formula & symmetry & system & method & result \\
\hline
Ca4SrSe5 & C2/m, No. 12 & (31-2) face, terminated by Ca4SrSe5 over Ca4SrSe5 & r2SCAN+rVV10 & outer atoms move out from slab middle (Se) 0.04 Å; outer atoms move out from slab middle (Ca) -0.11 Å; outer atoms move out from slab middle (Sr) 0.05 Å \\
geikielite (TiMgO3) & - & neutral vacant O site (VO), O-rich & r2SCAN meta-GGA & formation energy 6.41 eV \\